Calculated properties

With PBE, we obtain for NiAs-type CrTe [P6$_{3}$/mmc] ([11$\bar{2}$0], [0001] shear strain component = +0.75%) a density of states within about 0.2 eV of the Fermi level of 0.558 states/eV per atom, a mean Fermi velocity of 3.741 10⁵ m/s, a spin polarisation near the Fermi level of 41.75 %, a largest spin moment on one atom of 3.361 μB, an energy relative to the unstrained cell of 0.117 meV/atom and a shear stress of 0.215 GPa. In experiments on unstrained CrTe (NiAs type, P63/mmc), the ordered moment is 2.45 μB (for Cr).
Calculations on ordered Sn$_{0.25}$Ge$_{0.125}$Si$_{0.625}$ [Pmm2] with PBEsol yield a volume of 24 Å³ per atom.
Calculations on Ti2Pt2SiGe [P-4m2] with PBE yield a hole mass (harmonic mean over directions) of 0.699 m_e.
With HSE06, we obtain for rutile ZnF2 [P42/mnm] a calculated smallest direct gap of 6.181 eV. As measured, it has a band gap of 7.0 eV.
With r²SCAN, we obtain for Pu2C3-type Lu$_{2}$C$_{3}$ a density of 10.05 g/cm³, a mean distance to the nearest neighbour of 1.777 Å, a lattice constant a of 7.991 Å and a mean distance from the Lu site to its 9 nearest neighbours of 2.570 Å. In experiments on it, the density is 9.88 g/cm³ (Pu2C3 type, X-ray density; prepared at 70 kbar, 1300 C, X-ray diffraction) and a = 8.035 Å (Pu2C3 type, prepared at 70 kbar, 1300 C, X-ray diffraction).
With PBEsol, we obtain for Ni$_{2}$HfTiO$_{6}$ [R3] (+1.6% equibiaxial strain in (0001), other strain components zero) a largest spin moment on one atom of 1.531 μB.
Calculations on Cd2STe [R3m] (+2% uniaxial strain along [1-100]) with Stillinger-Weber (force field) yield a volume of 29 Å³ per atom.
Calculations on ordered PbS$_{0.5}$Se$_{0.5}$ [P4/mmm] with PBEsol yield a volume of 28 Å³ per atom.
Calculations on Ta$_{2}$Ag [Cmmm] with PET-MAD-S 1.6 (machine-learned potential) yield a volume of 18 Å³ per atom.
Calculations on SrCaCu$_{2}$Se$_{4}$ [P4/mmm] with LDA yield a calculated band gap of 0.0 eV.
With PBE, we obtain for Li$_{2}$TaNbO$_{6}$ [R$\bar{3}$] (+2% equibiaxial strain in (0001), other strain components zero) a calculated smallest direct gap of 2.873 eV.
Calculations on Zn$_{4}$GeBr$_{4}$ [P$\bar{4}$3m] with PBE0 yield a calculated smallest direct gap of 1.775 eV.
Calculations on AuAlS$_{2}$ [R3m] with PET-OMat-S (machine-learned potential) yield a shear modulus (Hill average) of 7.52 GPa, a Young's modulus (Hill average) of 21.01 GPa, an elastic constant C11 of 108.7 GPa, an elastic constant C12 of 98.01 GPa, an elastic constant C13 of 5.41 GPa and an elastic constant C33 of 19.64 GPa.
Calculations on Cd$_{2}$Zn$_{3}$Se$_{4}$Te [Imm2] (ε$_{biax}$ = +3% in the (001) plane) with PBE yield a longest distance from Cd to its first shell of neighbours of 2.825 Å and a strain normal to the (001) plane of -3.723 %.
With PET-OMat-S (machine-learned potential), we obtain for PbZnSe$_{2}$ [R3m] a lowest optical phonon at the zone centre (negative if imaginary) of 25.14 cm⁻¹.
Calculations on HfZrGe$_{2}$O$_{8}$ [Pmmm] (ε$_{biax}$ = +2% in the (001) plane) with PBE yield a longest distance from Hf to its first shell of neighbours of 2.113 Å and a strain normal to the (001) plane of -0.681 %.
With PET-OMat-S (machine-learned potential), we obtain for KAuS$_{5}$ [Ibam] ([010], [001] shear strain component = +2.4%) an energy relative to the unstrained cell of 0.142 meV/atom and a shear stress of 0.071 GPa.
Calculations on MnGaTe2I [P2/m] with r²SCAN yield a net magnetic moment of 0.0 μB per atom.
With PBEsol, we obtain for Rb2Au2I5Cl [Cm] (-2% biaxial strain in the (100) plane) an energy relative to the unstrained cell of 4.506 meV/atom and a mean in-plane stress, positive in tension of -1.004 GPa.
With PBE+D3(BJ), we obtain for LiYPCl [R3m] a volume of 21 Å³ per atom.
Calculations on HfSiC$_{2}$ [P3m1] with PBEsol yield an elastic constant C13 of 105.9 GPa, an elastic constant C33 of 374.8 GPa, an elastic constant C44 of 8.22 GPa and a Poisson's ratio (Hill average) of 0.388.
With PBEsol, we obtain for Ru3Rh [R-3m] a resistivity times mean free path, ρλ (in the basal plane) of 3.693 10⁻¹⁶ Ω m² and a resistivity times mean free path, ρλ (along c) of 5.205 10⁻¹⁶ Ω m².
With r²SCAN, we obtain for SrGa$_{2}$TiO$_{6}$ [R32] (constrained to the SrAl$_{2}$TiO$_{6}$ lattice) a mean electron effective mass of 1.17 electron masses.
Calculations on TiSiO$_{4}$ [P2] (+3% [001] uniaxial strain, lateral dimensions fixed) with rigid-ion Morse (force field) yield a lowest optical phonon at the zone centre (negative if imaginary) of 32.94 cm⁻¹.